First-principles data

We ran r2SCAN+rVV10 on a free-standing HfO₂ slab (parent phase: antipolar orthorhombic Pbca, orientation: (210), cation layers: 12) (indices defined for lattice constants 10.0, 5.2, 5.0 Å, nothing adsorbed) (remark: the same calculation in HSE06 missed its lab check; the k-mesh can miss a band edge) and found that its IP (bulk VBM, average of both sides) is 6.40 eV.